Compound	System	Functional	Remark	Onset of the O K-edge absorption (where the cross-section reaches 0.25 Mb) [eV]	Centroid of the O K-edge absorption (over 528 to 548 eV) [eV]	Peak energy of the O K-edge absorption (1st of 2 peaks) [eV]	Peak energy of the O K-edge absorption (2nd of 2 peaks) [eV]
amorphous InGaZnO4 of low density (4.75 g/cm³)	O atom (of a hydroxyl; neighbours Zn at 2.05 Å (which has 4 O), In at 2.10 Å (5 O), Zn at 2.10 Å (4 O); H at 1.042 Å; 1.04 Å from the defect) at interstitial H (charge +1; as a hydroxyl; nearest metals Zn at 2.5 Å, In at 2.6 Å, Ga at 2.6 Å, Zn at 2.6 Å and Zn at 2.8 Å), 1 eV broadening, energy scale calibrated to ZnO's measured peak	LAK with a full core hole on r2SCAN geometries	such values missed their lab check; a learned potential made the glass; includes a lasting rearrangement of the glass	532.84	539.59	537.2	539.8